When dissociative ionization of gaseous Sc(NH2)3 to Sc(NH2)2⁺ + NH2 + 2e⁻ by electron impact is calculated with B2GP-PLYP-D3(BJ)//ωB97X-D3(BJ) (remark: not checked against measurements), the thermochemical reaction threshold ΔE(0 K) is 10.17 eV.
We ran rev-vdW-DF2 on the reaction TaNBr2* → TaNBr* + Br* on N-terminated ε-TaN(10-11) (remark: this method puts whole depositions too far uphill) and found that its reaction energy with each species adsorbed separately is -0.16 eV.
We ran transition-state theory on HSE06-D3(BJ)//r2SCAN+rVV10 on the reaction RuO3(OH)* + H2 → RuHO2(OH)2* on amorphous HfO2 with 6.7 OH per nm², carrying the product of O-H* + RuO4 → O-RuO3(OH)* (surface cell area 1.19 nm², p = 10 Pa) (remark: not checked against measurements; its electronic state is in doubt; one patch of a glass that a learned potential made; other bonds change too; the product can fall back, so it assumes a further step that takes 1 s; with estimated vibrations) and found that its log₁₀ of the net reaction rate per surface site (s⁻¹) at 150 °C, side reactions ignored is -13.2, its log₁₀ of the net reaction rate per surface site (s⁻¹) at 250 °C, side reactions ignored is -10.1, its log₁₀ of the net reaction rate per surface site (s⁻¹) at 350 °C, side reactions ignored is -7.9 and its log₁₀ of the net reaction rate per surface site (s⁻¹) at 450 °C, side reactions ignored is -6.7.
When cubic wolfram in Im-3m, #229 (sheared along [-1-11] on the (112) plane with hydrostatic pressure held at 4 GPa, remaining stresses relaxed, stress and strain referenced to the hydrostatically compressed crystal) is calculated with r²SCAN, the strain enthalpy at 1.4% shear strain is 1.7 meV atom⁻¹, the strain enthalpy at 3.5% shear strain is 10.5 meV atom⁻¹, the strain enthalpy at 7% shear strain is 40.6 meV atom⁻¹, the strain enthalpy at 10.5% shear strain is 87.4 meV atom⁻¹, the strain enthalpy at 14% shear strain is 147.3 meV atom⁻¹ and the strain enthalpy at 17.5% shear strain is 214.4 meV atom⁻¹.
When the reaction SiClF* → SiF* + Cl* on Ni/Si-terminated NiSi(010) (axes b < a < c) is calculated with harmonic transition-state theory on RPBE//rev-vdW-DF2 (remark: the surface itself rearranges), the log10 k_fwd (s⁻¹) at 200 °C is 8.2, the log10 k_fwd (s⁻¹) at 300 °C is 9.0, the log10 k_fwd (s⁻¹) at 400 °C is 9.5 and the log10(k_rev/s⁻¹) at 300 °C, per site at unit coverages is 5.4.
When the reaction Rh(acac)(CO)2* → Rh(acac)(CO)* + CO* on Rh(111) precovered with 5.1 H per nm² (1.57 nm² cell, acac: acetylacetonate) is calculated with rev-vdW-DF2, the TS Rh···C distance (bond cleavage) is 2.66 Å, the magnitude of the imaginary frequency at the transition state in the rigid-slab approximation is 231 cm-1, the net adsorbate charge at the transition state from Bader analysis is -0.25 e and the ΔZPE‡ (forward) is -0.03 eV.
We ran r2SCAN+rVV10 on rescaled rev-vdW-DF2 geometries on C substituting for one W atom at a depth of 5.1 Å in Si-terminated tetragonal WSi2(112) (C displaced from the lattice site after relaxation) (remark: the same calculation in rev-vdW-DF2 missed its lab check on pure metals; metastable, as a structure with a displaced host atom lies lower) and found that its formation energy of substitutional C at the W site with respect to CH4(g) − 2 H2(g) and W(s) is 6.86 eV.
We ran r²SCAN on B trapped at a vacancy of Rh in RhSi in Pnma (B next to 3 Si and 2 Rh) and found that its B Bader charge is -0.96 e and its volume of the B atom's Bader basin is 11.4 Å^3.
When solid Al(C11H22N3Si2)(Me)2 (C11H22N3Si2 has SMILES C[Si](C)(C)[N-]c1cccc(N[Si](C)(C)C)n1) (molecular crystal, space group P21/c, Z = 4 in the primitive cell) is calculated with r2SCAN-D4//rev-vdW-DF2 (remark: the same calculation in rev-vdW-DF2 missed its lab check on differences between like compounds), the ΔE_sub (static, no vibrations) is 109.5 kJ/mol, the sublimation enthalpy at 298 K, estimated as the static lattice energy magnitude minus 2RT is 104.6 kJ/mol and the D4 term of the sublimation energy excluding zero-point and thermal effects is 74.0 kJ/mol.
When a 4-atom Sn cluster on the bare, p(2×2)-reconstructed Si(100) surface with buckled dimers (most stable configuration found, no reaction with the surface) is calculated with rev-vdW-DF2 (remark: the same calculation in r2SCAN+rVV10 missed its lab check; a cluster changed between flat and heaped in this method; the flat form isn't level), the E_2 + E_2 − EN (adsorbed clusters, N the total number of atoms) is 0.23 eV.
We ran RPBE on rescaled r2SCAN geometries on a self-supporting film (orientation (111), thickness 0.78 nm) of cubic ruthenium monoaluminide in Pm-3m, #221 (conduction along [10-1] at 300 K, ordered array of 6.5 oxygen adatoms per nm² on the upper face of 9 atomic layers ending in aluminum on both sides) (remark: not checked against measurements) and found that its ballistic conductance normalised to width is 4.37 G₀/nm, its conductance per unit cross-section in the ballistic limit is 0.431 ×10¹⁵ S/m², its ballistic conductance per area normalized to the bulk value is 0.325, its electrical conductivity normalized to the bulk value for the same constant relaxation time is 0.126 and its ballistic conductance normalised by that of the bare film for the same transport direction is 0.854.
When the reaction Hf(NMe2)4 → C8H23HfN4* + H* (by C-H scission; Hf(NMe2)4 = tetrakis(dimethylamido)hafnium) on pristine Ru(0001) (lateral cell area: 1.01 nm²) is calculated with rev-vdW-DF2//r2SCAN+rVV10 (remark: r2SCAN+rVV10 missed its lab check on barriers; crowded by its periodic images), the activation barrier relative to the adsorbed state is 0.40 eV and the ΔETS (vs. separated reactants) is -2.84 eV.
When H at an interstitial site in amorphous In-Zn oxide (In:Zn = 1:2 at. ratio) (mean value over the sites) is calculated with HSE06 (relaxed in HSE06) (remark: a learned potential made the glass; not checked against measurements; in r2SCAN it would probably ionise first at some sites; a larger cell would probably lower r2SCAN's barrier at some sites), the easiest single-hop barrier for hydrogen migration among the metal cations, charge state -1 is 0.71 eV.
We ran rev-vdW-DF2 on IrCl(CO)3(a) + Si(CH3)3(a) → Ir(CO)3(a) + SiCl(CH3)3(a) on an Ir(111) surface (remark: this method puts whole depositions too far uphill) and found that its reaction energy with each species adsorbed separately is 0.52 eV.
When an In atom (bonded to 6 O; to 5 O without the defect; 2.62 Å from the defect) at interstitial H (charge -1; as a hydroxyl; nearest metals Zn at 2.2 Å, Zn at 2.3 Å, In at 2.5 Å, In at 2.6 Å and In at 2.6 Å) in a-In-Zn-O (cation ratio In:Zn = 1:3) is calculated with HSE06 on r2SCAN geometries (remark: such values missed their lab check, which had only other elements; a learned potential made the glass; it may ionize in a larger cell; metals trap two of the electrons, and in HSE06 such forms are almost never as stable as charge +1; includes a lasting rearrangement of the glass), the ¹¹⁵In nuclear quadrupole coupling constant (C_Q) is 156 MHz.
When the reaction of SiCl(CH3)3 with Si2H6 to form CH3SiCl(CH3)SiH3 and SiH3CH3 in the gas phase is calculated with transition-state theory with Eckart tunneling on r2SCAN-D4//ωB97X-D3(BJ) (remark: not checked against measurements), the log10(k∞/cm³ molecule⁻¹ s⁻¹) at 100 °C is -61.0, the log10(k∞/cm³ molecule⁻¹ s⁻¹) at 200 °C is -51.4, the log10(k∞/cm³ molecule⁻¹ s⁻¹) at 300 °C is -45.1 and the log10(k∞/cm³ molecule⁻¹ s⁻¹) at 400 °C is -40.6.